formula, space group, functional, result
SnCs2Br2F4, No. 139, r²SCAN+rVV10, m_e* in the ab plane 0.97 mₑ; electron effective mass along c 0.29 mₑ
Cu2NaCs3Cl6, No. 164, r²SCAN+rVV10 shifted to the HSE06 gap, "ordinary-ray index of refraction at a wavelength of 589 nm 1.61; n (E ∥ c, λ = 589 nm) 1.58"
Zr5Sc3N8, No. 166, DFT-r2SCAN, ω_p 6.37 eV; square root of the mean-square Fermi velocity 8.28 ×10⁵ m/s; ρ_0 × λ 10.5 ×10⁻¹⁶ Ω m²; minimum plasma frequency 6.10 eV; largest principal value of ω_p 6.49 eV; ρλ along the most favorable axis 10.1 ×10⁻¹⁶ Ω m²
CrK2H2F8, No. 14, r²SCAN+U, effective electron mass in the a direction 13 mₑ